Computed values

* Ba2TlBi2 (Immm): linear response in LDA largest Stoner factor 0.82
* Sn6SbAs7 (R-3): linear response in LDA largest Stoner factor 0.24
* ScAsS (P3m1): linear response in LDA largest Stoner factor 0.43
* TiMo2C2 (R-3m): linear response in LDA largest Stoner factor 0.42